DFT results

regular Hf atom (as a self-trapping site) near the interface of La-doped HfO2/SiO2 on Si(001), 3.9 Å into the amorphous HfO2 from interface 2, the first interface of SiO2 with HfO2, at a site bonded to 5 O, Fermi level at the VBM of Si by HISS (remark: one site in one model; not checked against measurements) => formation energy from the neutral site as built (charge 0) 0.00 eV
regular Zn atom (as a self-trapping site) near the interface of amorphous Al2O3 on amorphous InGaZn4O7, 3.5 Å into the amorphous InGaZn4O7 from interface 2, at a site bonded to 4 O, Fermi level at the VBM of amorphous InGaZn4O7 by HISS (remark: one site in one model; not checked against measurements) => formation energy from the neutral site as built (charge 0) 0.00 eV
regular In atom (as a self-trapping site) near the interface of amorphous HfO2 on amorphous In3GaZn2O8, 6.2 Å into the amorphous In3GaZn2O8 from interface 2, at a site bonded to 4 O, Fermi level at the VBM of amorphous In3GaZn2O8 by HISS (remark: one site in one model; not checked against measurements) => formation energy from the neutral site as built (charge 0) 0.00 eV